Computed values

r2SCAN ΔSCF on r2SCAN+rVV10 geometries predicts that a surface Zn atom (bonded to 3 O, and to O of the adsorbate; level with the adsorbate-free surface's top heavy atom; one of 2 alike) beside reacted hexafluoroacetylacetone (enol) (split into C5HF6O2 (on Zn) and H (on O)) on bare wurtzite ZnO(10-10) (coverage 0.75 per nm²) (remark: its lab check passed, but had no case like this; its calibration, in a metal, may not carry over; other products may be lower) has a core-level Zn 2p3/2 binding energy (from the vacuum level of the adsorbate-free surface, calibrated to one measured line) of 1026.32 eV.